Y5SbP4 [Immm, #71] was studied in LDA (remark: doubtful: it includes the strain energy of another functional's geometry), where its heat of formation equals -1.58 eV atom⁻¹.
Within PET-OMAD-S (machine-learned potential), Zr2MoAu [P4/mmm, #123] is found to have a heat of formation of -0.37 eV atom⁻¹.
Cu2Al2STe3 [C2, #5] was studied in PBEsol (remark: doubtful), where its low-frequency dielectric constant equals 11.4.
Mg2Sn3PbAs4 [Pm] was studied in MACE-MPA-0 (machine-learned potential), where its heat of formation equals -0.21 eV atom⁻¹.
CsK2Cu3As2 [R-3m, #166] (at 2 GPa) was studied in HSE06, where its volume equals 25.0 A^3/atom.
Within PBEsol, Ir2Cu2Ni [R-3m, #166] is found to have a lowest zone-center optical phonon frequency (negative if imaginary) of 70.26 cm⁻¹.
PtRuCuAl3 [Pmm2, #25] was studied in r²SCAN, where its heat of formation equals -0.29 eV atom⁻¹.
Within PET-MAD-S 1.6 (machine-learned potential), GeSiN2O [Cm, #8] (+1.5% biaxial strain in the (001) plane) is found to have an energy relative to the unstrained structure of 4.804 meV per atom and an average in-plane normal stress (+ tensile, − compressive) of 4.004 GPa.
Zr2AlC [R3m, #160] was studied in HSE03, where its calculated energy gap equals 0.00 eV.
Within HISS, Cd2Sn2P3Sb [C2, #5] (+1.5% biaxial strain in the (010) plane) is found to have a volume of 27.4 A^3/atom.
Within HSE06, RuNiCuAl2 [I4mm, #107] (+1.2% uniaxial strain along [110]) is found to have a calculated energy gap of 0.00 eV.
Mg4ZnO5 [Immm, #71] was studied in AK13 (remark: doubtful), where its reciprocal of the direction-averaged inverse hole effective mass equals 2.192 mₑ.
CdHOF [Pmn21] was studied in r2SCAN+D3(BJ), where its low-frequency dielectric constant equals 7.5.
Al4NP2As [Cm] was studied in TPSSh, where its calculated energy gap equals 0.94 eV.
BaMgO2 [Cmcm] was studied in PBEsol, where its reciprocal of the direction-averaged inverse hole effective mass equals 1.355 mₑ, its polycrystalline shear modulus in the Voigt-Reuss-Hill approximation equals 41.18 GPa, its Young's modulus (Voigt–Reuss–Hill average) equals 107.8 GPa, its highest zone-center phonon frequency of the computed cell equals 673.4 cm⁻¹, its ν_H equals 0.308 and its polycrystalline longitudinal sound velocity equals 5.345 km s⁻¹.
LiGaSSe [I2_12_12_1, #24] was studied in r²SCAN, where its crystal density equals 3.612 g/cm3, its mean nearest-neighbour distance equals 2.360 Å, its a-axis lattice constant equals 5.657 Å, its length of lattice vector b equals 5.787 Å, its c-axis length equals 10.54 Å and its ⟨d⟩ from the Li site to its 4 NNs equals 2.489 Å.
Within HSE06, BaNiLiGa [R3m, #160] is found to have a heat of formation of -0.23 eV atom⁻¹.
Al2In3N5 [Imm2, #44] was studied in r²SCAN, where its crystal density equals 5.846 g/cm3, its mean nearest-neighbour distance equals 1.974 Å, its a-axis lattice constant equals 3.330 Å, its length of lattice vector b equals 16.75 Å, its c-axis length equals 4.770 Å and its ⟨d⟩ from the In site to its 4 NNs equals 2.155 Å.
MgScSe2 [R-3m, #166] was studied in PBEsol, where its heat of formation equals -1.41 eV atom⁻¹.
VB3 [R-3m, #166] was studied in PBEsol+DMFT, where its largest long-lived d-shell local moment in the paramagnetic state equals 0.076 Bohr magnetons, its largest unscreened (instantaneous) d-shell local moment equals 1.742 Bohr magnetons and its quasiparticle mass enhancement 1/Z equals 1.100.
B2AsP [P-4m2, #115] was studied in PBEsol, where its polycrystalline shear modulus in the Voigt-Reuss-Hill approximation equals 143.8 GPa, its Young's modulus (Voigt–Reuss–Hill average) equals 329.4 GPa, its highest zone-center phonon frequency of the computed cell equals 766.7 cm⁻¹, its mixing energy relative to BP and BAs in the F-43m structure equals 15.06 meV per atom, its ν_H equals 0.145 and its polycrystalline longitudinal sound velocity equals 9.065 km s⁻¹.
Within HISS, CuGaAl [F-43m] is found to have a density of states N(E) averaged over approximately E_F ± 0.2 eV of 0.224 states/eV per atom and an average v_F of 14.36 10⁵ m/s.
Within B3PW91, In3AlSb3As [Cm, #8] (-0.5% uniaxial strain along [100]) is found to have a calculated energy gap of 0.93 eV.
IrCuAl2 [P4/mmm] was studied in HSE06, where its density of states N(E) averaged over approximately E_F ± 0.2 eV equals 0.182 states/eV per atom and its average v_F equals 9.478 10⁵ m/s.
GeO2 [P-3m1, #164] was studied in SCAN, where its calculated smallest valence-to-conduction band gap at the same k-point equals 4.006 eV. In the lab, GeO2 (rutile, P42/mnm) shows a band gap of 4.68 eV.
Y3GaO6 [R3] was studied in r²SCAN, where its crystal density equals 5.475 g/cm3, its mean nearest-neighbour distance equals 2.091 Å, its a-axis lattice constant equals 5.594 Å, its c-axis length equals 14.52 Å, its Ga–neighbour distance averaged over the 6 closest atoms equals 2.044 Å and its Y–neighbour distance averaged over the 6 closest atoms equals 2.287 Å.
Ti6RuTe2 [P-62m] was studied in SCAN, where its volume equals 17.6 A^3/atom.
Within r²SCAN, TiNiGa [P-62m, #189] is found to have a lowest zone-center optical phonon frequency (negative if imaginary) of 131.0 cm⁻¹.
Pt7In [Fm-3m] was studied in PET-MAD-S 1.6 (machine-learned potential), where its volume equals 15.7 A^3/atom.
HfTiTa8Mo2 [P-1] was studied in r²SCAN, where its bulk elastic modulus equals 188 GPa.
Within SevenNet-l3i5 (machine-learned potential), CdMg2STe2 [C222] (remark: without LO-TO splitting) is found to have a highest phonon wavenumber at q = 0 (without LO–TO splitting) of 284 cm⁻¹.
Within WC, Sn3SiS8 [P-4, #81] is found to have a calculated energy gap of 2.03 eV.